crystal  system  theory  remark  bonded Mo–H distance [Å]  minimum Mo–Mo bond length [Å]  max. Mo-Mo bond distance [Å]  Mo–Al bond length to the adsorbate [Å]
pristine molybdenum (110) substrate  surface Mo atom (bonded to H and 10 Mo, and to Al of the adsorbate; level with the adsorbate-free surface's top heavy atom) beside intact adsorbed AlHMe2, coverage 0.89 per nm²  r2SCAN+rVV10  partly dissociated, with a bond stretched by over 18%; at best metastable, as a reacted form is lower  1.82  2.68  3.16  2.67